Simulation summary

According to DFT (PBE), tetragonal SnWTe8 [P422, tetragonal] has a formation energy of 0.0 eV atom⁻¹.
At the DFT (PBE) level, rhombohedral K4GaTaCl12 [R-3m, rhombohedral] shows a formation energy of -1.8 eV atom⁻¹.
According to SevenNet-0 (machine-learned potential), FePtPd2 [F-43m] has a formation energy of -0.1 eV atom⁻¹.
At the DFT (LDA) level, TaTi2C2Si [P-6m2] shows a formation energy of -0.8 eV atom⁻¹.
At the DFT (PBE) level, hexagonal Al2PBr [P-6m2, hexagonal] (remark: doubtful: it includes the strain energy of another functional's geometry) shows a formation energy of -0.2 eV atom⁻¹.
At the DFT (r2SCAN) level, rhombohedral Ni4PdCuSn2 [R-3m, rhombohedral] (remark: doubtful: it includes the strain energy of another functional's geometry) shows a formation energy of -0.2 eV atom⁻¹.
At the PET-MAD-S 1.6 (machine-learned potential) level, orthorhombic ordered Ga0.5Al0.5BN2 [Pmm2, orthorhombic] (remark: doubtful: it includes the strain energy of another functional's geometry) shows a formation energy of -0.3 eV atom⁻¹.
According to LAK, tetragonal HfV4N5 [I4/m, tetragonal] has a formation energy of -1.3 eV atom⁻¹.